Computed values

compound	symmetry	system	functional	remark	density of electronic states g(E) within roughly 0.2 eV on either side of the Fermi level [states/eV per atom]
Ba$_2$CuO$_3$(001)	Immm, No. 71	slab thickness = 12.9 Å	PBE	doubtful	0.121